First-principles data

Formula; Symmetry; Method; Result
Na2MnI2Br2; Cmmm; r2SCAN+U; "DOS effective mass of electrons mde 4.42 m₀; smallest splitting between the lowest and next conduction bands near the conduction band minimum 0.38 eV; smallest principal value of the conduction-band effective mass tensor 0.57 m₀; interband spacing to the next-higher band at the electron band edge 0.44 eV; m*_DOS,h 4.56 m₀; minimum splitting between the top two valence bands near the VBM 0.49 eV"
orthorhombic ZnSr2As2; Pmmn; HSE; magnetic moment per atom 0.0 μ_B/atom